{"formula": "EuHfS₃", "sg": "Pnma, No. 62", "xc": "PBE+U", "formation energy from the elements [eV/atom]": -2.10}